Computed values

inverse perovskite BaLiF3 by PBE+D3 -> bulk modulus B 71 GPa; vs experimental value: bulk modulus = 74.24 GPa (cubic, 293 K, adiabatic, from single-crystal elastic constants, ultrasonic pulse)
SnRb4S4 [No. 215], using the Cs4SnS4 cell parameters by PET-MAD-S 1.6 (machine-learned potential) -> bulk modulus B 6 GPa